HSE06 run on beta-gallium oxide in C2/m, No. 12, gallium-site iridium, charge +1, spin 1/2, on the Ga site with 6 O at a mean 2.00 Å, about Cs symmetry, nucleus: Ga with 4 O at 1.82 to 1.88 Å, 3.37 Å from the atom with the most spin, mean of 2 alike (remark: the isotropic part lacks core polarization) finished: principal ⁶⁹Ga hyperfine value (smallest in size) = -14.7 MHz, principal ⁶⁹Ga hyperfine value (middle in size) = -15.3 MHz, principal ⁶⁹Ga hyperfine value (largest in size) = -16.4 MHz
rev-vdW-DF2 with spin-orbit coupling run on antiparallel bilayer of H-WTe2 on ZrS2 in AbC BaB stacking, stacking listed bottom to top, anions in uppercase, layers strained to a common in-plane lattice constant (remark: not checked against measurements; rough, as the gap is nearly or fully closed) finished: valence band maximum relative to the vacuum above (at K) = -4.685 eV, share of the valence band maximum on layer 1 from the bottom = 1 %, share of the valence band maximum on layer 2 from the bottom = 99 %, conduction band minimum relative to the vacuum above (at M) = -4.946 eV, share of the conduction band minimum on layer 1 from the bottom = 99 %, share of the conduction band minimum on layer 2 from the bottom = 1 %